Simulation summary

Task: estimate the r²SCAN result for the Hg2Zn2SeTe3 (11-20) surface (P3m1, no. 156) (8.7 Å thick).
Answer: calculated band gap 1.4 eV

Task: estimate the r²SCAN result for a F atom occupying an O lattice site in Sr2ZrMnO6 (Fm-3m, no. 225) (sublattice concentration 1/24) (remark: not the ground state).
Answer: net spin moment of the cell 13 μB and largest spin moment on one atom 3.392 μB

Q: What does r²SCAN give for ordered Hf0.25Ti0.75Se2 (P1, no. 1)?
A: The hole mass (harmonic mean over directions) is 0.305 m_e and the energy of mixing from HfSe2 and TiSe2 in the Pca21 structure is 8.247 meV/atom.

Task: estimate the rVV10 result for GeSeTe (Pmm2, no. 25).
Answer: lowest optical phonon at the zone centre (negative if imaginary) 22.68 cm⁻¹

Q: What does HSEsol give for a neutral V-on-Ta antisite (site 1 of 2) in VTa2NbC4 (I-4m2) (32-atom cell)?
A: The density of states within about 0.4 eV of the Fermi level is 0.320 states/eV per atom.

Task: estimate the r²SCAN result for the KNaGe2As2 (11-20) surface (P3m1, no. 156) (3.8 Å thick).
Answer: calculated smallest direct gap 1.082 eV

Q: What does DSH give for a neutral Se vacancy (next to 6 Pb) in Pb2CdSe3 (P-3m1) (24-atom cell)?
A: The calculated widest gap near the Fermi level is 0.495 eV and the calculated gap between filled and empty levels is 0.495 eV.

Task: estimate the HSE result for a neutral Te-on-Se antisite (site 1 of 4) in Cd6SSe4Te (Cm) (36-atom cell, from the pure elements) (remark: doubtful: it includes the strain energy of another functional's geometry).
Answer: formation energy 0.5 eV